Simulation summary

WMo₂Al (P4₂/mmc), neutral Oᵢ, 32-atom cell by HSEsol → N(E) within ~0.4 eV of E_F 0.362 states/eV per atom
MgPd14In (P4/mmm), neutral Pd vacancy (site 3 of 5), 32-atom cell by DFT (r2SCAN) → N(E) within ~0.4 eV of E_F 1.131 states/eV per atom
Sr₂AuBi (P4/mmm), neutral V_Sr, 32-atom cell by rev-vdW-DF2 → N(E) within ~0.4 eV of E_F 0.360 states/eV per atom
Ti₂WTa₂C₅ (R3̄m), neutral V_Ta, 40-atom cell by r2SCAN+SOC → N(E) within ~0.4 eV of E_F 0.247 states/eV per atom
Ti₆PdSb (Pm3̄) by r2SCAN-L → N(E) within ~0.4 eV of E_F 1.163 states/eV per atom
Hf₃Ta₄C₇ (P1̄), Zr_Hf (site 2 of 2), 1 in 6 by hybrid DFT (HSE06) → N(E) within ~0.4 eV of E_F 0.225 states/eV per atom
TaAu₂Cu (P4/mmm), neutral Ta_Cu, 32-atom cell by hybrid DFT (HSE06) → N(E) within ~0.4 eV of E_F 0.492 states/eV per atom
LiUFe₄P₄ (Cmmm) by hybrid DFT (HSE06) → N(E) within ~0.4 eV of E_F 0.414 states/eV per atom
Co6AgCu7 (Amm2), Pt substituting for Co (site 3 of 6), 8.33% Pt by DFT (PBEsol) → N(E) within ~0.4 eV of E_F 0.795 states/eV per atom, spin polarisation near the Fermi level -54.77 %, total magnetization of the cell 17.36 Bohr magnetons, max. atomic spin moment m_s 1.639 Bohr magnetons
MoZr₂N₃ (P2₁/m) by DFT (r2SCAN) → N(E) within ~0.4 eV of E_F 0.335 states/eV per atom, VRH shear modulus G 99.70 GPa, aggregate Young's modulus Y (VRH) 265.6 GPa, Poisson's ratio (Hill) 0.332, longitudinal wave speed c_L in a polycrystal 7.151 km s⁻¹, v_t (polycrystal) 3.584 km s⁻¹
Mg₂Au₉Ag (P4/mmm), Pb_Mg, 1 in 4 by DFT (r2SCAN) → N(E) within ~0.4 eV of E_F 0.294 states/eV per atom
Ca₂Co₄Ga₅Ge (P1), far pair by HSE12 → N(E) within ~0.4 eV of E_F 0.326 states/eV per atom